DFT results

r2SCAN+U predicts that Ni2Co2O5 [C2/m] has a site magnetic moment (max.) of 2.76 μB, a saturation magnetization of 0.00 T and a ferromagnetic stabilization energy relative to the lowest competing magnetic order of -86 meV per magnetic atom.